First-principles data

HSE06 on r²SCAN geometries gives a Ga atom (bonded to 5 O; 3.77 Å from the defect) at an O vacancy holding one H (charge -1; as H on metal; the missing O was bonded to 4 In; nearest metals Ga at 1.7 Å, In at 1.7 Å, In at 1.8 Å, In at 3.2 Å and Zn at 3.6 Å) in a-InGaZnO (In:Ga:Zn = 4:1:1) (remark: such values missed their lab check; a learned potential made the glass; it may ionize in a larger cell; metals trap two of the electrons, and in HSE06 such forms are almost never as stable as charge +1) a quadrupole interaction constant C_Q of the ⁷¹Ga nucleus of -15.6 MHz.
r2SCAN gives a Ga atom (bonded to 4 O; 2.64 Å from the defect) at interstitial H (charge -1; as H on metal; nearest metals Ga at 1.6 Å, Ga at 2.6 Å, In at 2.7 Å, Zn at 2.9 Å and Ga at 3.0 Å) in amorphous InGaZnO4 (remark: such values missed their lab check; a learned potential made the glass; usually not the lowest form at this charge; the sign means little, as η is near 1) a quadrupole interaction constant C_Q of the ⁷¹Ga nucleus of -18.7 MHz and a quadrupolar asymmetry of 0.92.
HSE06 on r²SCAN geometries predicts that a Ga atom (bonded to 6 O at 1.85 to 2.31 Å) in amorphous InGaO_x (In/Ga = 1/5) (no defects, quench #2) (remark: such values missed their lab check; a learned potential made the glass) has a quadrupole interaction constant C_Q of the ⁷¹Ga nucleus of 27.9 MHz.
HSE06 on r²SCAN geometries gives a Ga atom (bonded to 5 O; to 4 O without the defect; 3.74 Å from the defect) at interstitial H (charge -1; as H on metal; nearest metals Ga at 1.7 Å, Ga at 1.8 Å, Ga at 3.2 Å, Ga at 3.3 Å and Ga at 3.6 Å) in amorphous GaZnO_x (Ga/Zn = 2/1) (remark: such values missed their lab check; a learned potential made the glass; usually not the lowest form at this charge; includes a lasting rearrangement of the glass) a quadrupole interaction constant C_Q of the ⁷¹Ga nucleus of 12.6 MHz.
HSE06 on r²SCAN geometries gives a Ga atom (bonded to 4 O; 2.41 Å from the defect) at interstitial H (charge +1; as a hydroxyl; nearest metals Zn at 2.3 Å, Ga at 2.4 Å, Ga at 2.7 Å, Zn at 2.8 Å and Zn at 3.2 Å) in amorphous In-Ga-Zn oxide (In:Ga:Zn = 1:1:4) (remark: such values missed their lab check; a learned potential made the glass; includes a lasting rearrangement of the glass) a quadrupole interaction constant C_Q of the ⁷¹Ga nucleus of 10.8 MHz.
HSE06 on r²SCAN geometries gives a Ga atom (bonded to 4 O; 2.55 Å from the defect) at an O vacancy (charge +2; the missing O was bonded to 1 In and 3 Ga; nearest metals In at 2.0 Å, Ga at 2.3 Å, Ga at 2.5 Å, Ga at 2.6 Å and Ga at 2.9 Å) in amorphous InGaO_x (In/Ga = 1/1) (remark: such values missed their lab check; a learned potential made the glass; the sign means little, as η is near 1) a quadrupole interaction constant C_Q of the ⁷¹Ga nucleus of -8.2 MHz.
r2SCAN gives a Ga atom (bonded to 4 O; 3.81 Å from the defect) at interstitial H (charge -1; as a hydroxyl; nearest metals Ga at 2.4 Å, In at 2.7 Å, In at 2.7 Å, In at 2.8 Å and In at 2.8 Å) in a-InGaZnO (In:Ga:Zn = 2:1:1) (remark: such values missed their lab check; a learned potential made the glass; metals trap two of the electrons, and in HSE06 such forms are almost never as stable as charge +1) a quadrupole interaction constant C_Q of the ⁷¹Ga nucleus of -20.8 MHz and a quadrupolar asymmetry of 0.56.
r²SCAN with semicore states predicts that a Ga atom (bonded to 5 O at 1.84 to 2.28 Å) in glassy Ga$_{2}$O$_{3}$ (no defects, quench #1) (remark: such values missed their lab check; a learned potential made the glass; the sign means little, as η is near 1) has a quadrupole interaction constant C_Q of the ⁷¹Ga nucleus of -23.3 MHz.
HSE06 on r²SCAN geometries predicts that a Ga atom (bonded to 5 O at 1.85 to 2.10 Å) in a-InGaZnO (In:Ga:Zn = 2:2:1) (no defects, quench #1) (remark: such values missed their lab check; a learned potential made the glass) has a quadrupole interaction constant C_Q of the ⁷¹Ga nucleus of 12.6 MHz.
LAK on r²SCAN geometries gives a Ga atom (bonded to 5 O; 3.89 Å from the defect) at interstitial H (charge -1; as H on metal; nearest metals Ga at 1.8 Å, In at 1.8 Å, Zn at 2.9 Å, In at 3.0 Å and In at 3.3 Å) in a-InGaZnO (In:Ga:Zn = 3:1:2) (remark: such values missed their lab check; a learned potential made the glass; usually not the lowest form at this charge) a quadrupole interaction constant C_Q of the ⁷¹Ga nucleus of 4.0 MHz.
HSE06 on r²SCAN geometries gives a Ga atom (bonded to 5 O; 3.85 Å from the defect) at an O vacancy holding two H (charge +2; as one H on metal and a hydroxyl; the missing O was bonded to 2 Ga and 2 Zn; nearest metals Ga at 1.8 Å, Zn at 2.6 Å, Zn at 2.9 Å, Ga at 3.0 Å and Zn at 3.1 Å) in amorphous GaZnO_x (Ga/Zn = 1/1) (remark: such values missed their lab check; a learned potential made the glass; the sign means little, as η is near 1) a quadrupole interaction constant C_Q of the ⁷¹Ga nucleus of 9.7 MHz.
HSE06 on r²SCAN geometries gives a Ga atom (neighbours O at 1.86, 1.92, 1.94, 1.98 and 2.04 Å; nearest metal In at 3.07 Å; 2.44 Å from the defect) at interstitial H (charge +1; as a hydroxyl; nearest metals Ga at 2.4 Å, In at 2.5 Å, Ga at 2.5 Å, In at 2.5 Å and In at 2.6 Å) in amorphous InGaO_x (In/Ga = 3/1) (remark: such values missed their lab check; a learned potential made the glass; the structure isn't a minimum in HSE06) a quadrupole interaction constant C_Q of the ⁷¹Ga nucleus of 20.7 MHz and a quadrupolar asymmetry of 0.84.
r2SCAN gives a Ga atom (bonded to 4 O; 3.81 Å from the defect) at an O vacancy (charge +2; the missing O was bonded to 1 In and 2 Ga; nearest metals Ga at 2.3 Å, In at 2.3 Å, Ga at 2.8 Å, Ga at 3.2 Å and Ga at 3.2 Å) in a-InGaZnO (In:Ga:Zn = 1:3:2) (remark: such values missed their lab check; a learned potential made the glass; the sign means little, as η is near 1) a quadrupole interaction constant C_Q of the ⁷¹Ga nucleus of 18.0 MHz and a quadrupolar asymmetry of 0.97.
r2SCAN predicts that a Ga atom (bonded to 4 O; to 5 O without the defect; 2.78 Å from the defect) at interstitial H (charge -1; as a hydroxyl; nearest metals Ga at 2.4 Å, Zn at 2.7 Å, Ga at 2.8 Å, Zn at 2.8 Å and Zn at 3.0 Å) in a-InGaZnO (In:Ga:Zn = 3:1:1) (remark: such values missed their lab check; a learned potential made the glass; it may ionize in a larger cell; metals trap two of the electrons, and in HSE06 such forms are almost never as stable as charge +1; includes a lasting rearrangement of the glass) has a quadrupole interaction constant C_Q of the ⁷¹Ga nucleus of 22.4 MHz and a quadrupolar asymmetry of 0.65.
HSE06 on r²SCAN geometries predicts that a Ga atom (bonded to 4 O; 3.73 Å from the defect) at interstitial H (charge -1; as a hydroxyl; nearest metals Zn at 2.5 Å, Ga at 2.5 Å, In at 2.6 Å, Zn at 2.6 Å and Zn at 2.9 Å) in a-InGaZnO (In:Ga:Zn = 1:3:6) (remark: such values missed their lab check; a learned potential made the glass; metals trap two of the electrons, and in HSE06 such forms are almost never as stable as charge +1; includes a lasting rearrangement of the glass) has a quadrupole interaction constant C_Q of the ⁷¹Ga nucleus of -16.0 MHz.
r2SCAN predicts that a Ga atom (bonded to 4 O; 3.99 Å from the defect) at an O vacancy holding one H (charge +1; as H on metal; the missing O was bonded to 2 In, 1 Ga and 1 Zn; nearest metals Ga at 1.8 Å, In at 2.1 Å, Zn at 2.5 Å, In at 2.5 Å and In at 3.6 Å) in amorphous In-Ga-Zn oxide (In:Ga:Zn = 2:3:1) (remark: such values missed their lab check; a learned potential made the glass) has a quadrupole interaction constant C_Q of the ⁷¹Ga nucleus of -19.7 MHz and a quadrupolar asymmetry of 0.25.